{"compound": "monoclinic Rb2KYF6", "method": "r2SCAN", "electronic permittivity by r2SCAN": 2.00}
{"compound": "Na2Mg3Br8", "space_group": "No. 166", "method": "r2SCAN", "electronic permittivity by r2SCAN": 2.91}